Calculated properties

Crystal, Space group, Method, Imaginary part of the interband dielectric function at 0.5 eV, Imaginary part of the interband dielectric function at 0.75 eV, Imaginary part of the interband dielectric function at 1 eV, Imaginary part of the interband dielectric function at 1.25 eV, Imaginary part of the interband dielectric function at 1.5 eV, Imaginary part of the interband dielectric function at 2 eV
SnSbAs, P3m1, r²SCAN+rVV10, 105, 90, 47, 34, 27, 13
LiY6Al5, Cmmm, r2SCAN meta-GGA, 27, 12, 14, 22, 32, 27